DFT results

Crystal, Symmetry, Theory, Mean atomic volume [Å³/atom]
RbTiTaO₅, Pnma, HSE06, 14.7